According to DFT-r2SCAN, Ca₃Ta₂O₈ [#88] has a mass per unit volume of 5.93 g/cm3, a decomposition energy ΔE_d (compound minus competing phases) of 25 meV atom⁻¹ and an E_coh per atom of 6.76 eV per atom.

At the r2SCAN+rVV10 level, Zr₃N₂ [#167] shows an average volume per atom of 14.4 A^3/atom.